[mBEEF] TaVCrRu (space group P4mm, tetragonal): density of electronic states g(E) within roughly 0.2 eV on either side of the Fermi level = 0.346 states/eV per atom, average electron speed at the Fermi level = 4.096 10⁵ m/s
[DFT-r2SCAN] TiGe (space group Pnma, orthorhombic), lattice fixed to that of TiSi: density of electronic states g(E) within roughly 0.2 eV on either side of the Fermi level = 0.251 states/eV per atom
[AM05] Rh4Fe (space group I4/m, tetragonal) (remark: not the ground state): density of electronic states g(E) within roughly 0.2 eV on either side of the Fermi level = 1.248 states/eV per atom, spin polarization near the Fermi level = 5.93 %, largest atomic spin magnetic moment = 2.945 μB
[DFT-PBEsol] Ti3Au2Ga (space group P4/mmm, tetragonal): density of electronic states g(E) within roughly 0.2 eV on either side of the Fermi level = 1.036 states/eV per atom, polarization-averaged intraband plasma energy = 5.027 eV, Drude ħω_p (ab-plane component) = 5.766 eV, (ρλ)_avg over directions = 8.054 10⁻¹⁶ Ω m², in-plane ρλ product = 6.037 10⁻¹⁶ Ω m², (ρλ)_c = 24.29 10⁻¹⁶ Ω m²
[MS2] AuBiOTe (space group Cmme), at 4.5 GPa: density of electronic states g(E) within roughly 0.2 eV on either side of the Fermi level = 0.022 states/eV per atom
[DFT-PBEsol] NiPd5 (space group Cmmm, orthorhombic): density of electronic states g(E) within roughly 0.2 eV on either side of the Fermi level = 1.768 states/eV per atom, spin polarization near the Fermi level = -46.60 %, G_H = 65.54 GPa, modulus of elasticity (Hill average) = 177.6 GPa, largest atomic spin magnetic moment = 0.913 μB, ν_VRH = 0.355
[DFT-r2SCAN] SnCu (space group R-3m): density of electronic states g(E) within roughly 0.2 eV on either side of the Fermi level = 0.340 states/eV per atom, relative energy vs. the P63/mmc polymorph = 196.9 meV atom⁻¹
[r²SCAN+rVV10] W2VSe4Te2 (space group P3m1, trigonal): density of electronic states g(E) within roughly 0.2 eV on either side of the Fermi level = 0.078 states/eV per atom, spin polarization near the Fermi level = -84.61 %, largest atomic spin magnetic moment = 1.100 μB
[r²SCAN+D3(BJ)-ATM] Ga (gallium) (space group Cmcm, orthorhombic): density of electronic states g(E) within roughly 0.2 eV on either side of the Fermi level = 0.322 states/eV per atom, average electron speed at the Fermi level = 14.64 10⁵ m/s
[r²SCAN+SOC] HfAu4 (space group I4/m): density of electronic states g(E) within roughly 0.2 eV on either side of the Fermi level = 0.251 states/eV per atom
[DFT-HSE06] HfZr3Cu2 (space group P4mm, tetragonal): density of electronic states g(E) within roughly 0.2 eV on either side of the Fermi level = 0.445 states/eV per atom
[DFT-HSE06] α-VIr: density of electronic states g(E) within roughly 0.2 eV on either side of the Fermi level = 0.163 states/eV per atom, average electron speed at the Fermi level = 5.064 10⁵ m/s
[DFT (LDA)] CoPdNi2 (space group P4/mmm, tetragonal): density of electronic states g(E) within roughly 0.2 eV on either side of the Fermi level = 1.485 states/eV per atom, average electron speed at the Fermi level = 2.464 10⁵ m/s, spin polarization near the Fermi level = -75.67 %, largest atomic spin magnetic moment = 1.711 μB
[HISS+SOC] HfPdNi2Ge2 (space group P4mm), +2% biaxial strain in the (001) plane: density of electronic states g(E) within roughly 0.2 eV on either side of the Fermi level = 0.570 states/eV per atom
[r²SCAN+rVV10] Sc3C (space group R-3c, rhombohedral): density of electronic states g(E) within roughly 0.2 eV on either side of the Fermi level = 1.308 states/eV per atom
[DFT-PBEsol] rocksalt tantalum carbide (space group Fm-3m, cubic): density of electronic states g(E) within roughly 0.2 eV on either side of the Fermi level = 0.309 states/eV per atom, average electron speed at the Fermi level = 9.614 10⁵ m/s